Compound & Case & Functional & Remark & Oxygen-17 quadrupolar coupling C_Q [MHz] \\
\hline
InGaZnO$_4$ (amorphous, low density, 4.75 g/cm³) & O atom (bonded to 1 In and 2 Ga at 1.86 to 2.23 Å), melt-quench model no. 3, without defects & r2SCAN with semicore states & such values missed their lab check; a learned potential made the glass & 5.76 \\